According to DFT-LDA, the (100) facet of SrZnO2 in Pnma (slab thickness = 14.5 Å) (remark: doubtful: it includes the strain energy of another functional's geometry) has a surface energy per unit area of 1.5 J m⁻².
According to DFT (PBEsol), the (110) facet of Pb3SnSe3Te in P4mm (slab thickness = 9.4 Å) has a surface energy per unit area of 0.3 J m⁻².
According to MACE-MPA-0 (machine-learned potential), the (10-10) facet of Y3NiSn5 in P-62m (slab thickness = 19.9 Å) has a surface energy per unit area of 0.6 J m⁻².
According to HISS, the (110) facet of Mo2RhNi in Pmmm (slab thickness = 11.0 Å) (remark: doubtful: it includes the strain energy of another functional's geometry) has a surface energy per unit area of 2.9 J m⁻².